| crystal | symmetry | system | method | remark | result | lab value |
|---|---|---|---|---|---|---|
| wurtzite gallium arsenide (11-20) | P63mc | 6.0 Å slab | PBEsol | - | surface energy 0.65 J/m2 | GaAs (F-43m): surface energy 0.87 J/m² ((110) face, fracture energy, fracture experiments) |
| HfVS4 | P2/m | sheet, 1 layer | PBE+D3(BJ) | - | mean distance to the nearest neighbour 2.424 Å; height between the outermost atoms 2.985 Å; lattice constant a 3.423 Å; lattice constant b 5.943 Å | - |
| TaWN2 | Pmn21 | (100) surface, 7.6 Å film | WC | - | work function 3.61 eV | - |
| PdAu4Cu3Sn4 | C2/m | - | LDA | - | density of states within about 0.4 eV of the Fermi level 0.331 states/eV per atom | - |
| wurtzite SiGe | P63mc | (10-10) surface, 6.8 Å film, hydrogen-capped | r2SCAN | - | electron affinity 3.39 eV | - |
| MnZnF2Cl2 (100) | Cmmm | 6.8 Å slab | PBEsol | - | electron affinity 5.05 eV | - |
| ordered W0.5Mo0.5Se0.25S1.75 | Cm | neutral sulfur vacancy defect (site 4 of 7), 24-site supercell, all Δμ = 0 relative to the elemental phases | LDA | doubtful: it includes the strain energy of another functional's geometry | formation energy 3.62 eV | - |
| ordered Mg0.5Cd0.5ScV | Cmmm | - | PBEsol | - | formation energy 0.13 eV/atom | - |